Calculated properties

We ran r2SCAN, against HSE06's band edges on a lithium interstitial in YGG (yttrium gallium garnet) and found that its defect's donor level, below the conduction-band bottom is 0.42 eV and its defect's deepest level, from the nearer band edge is 0.42 eV.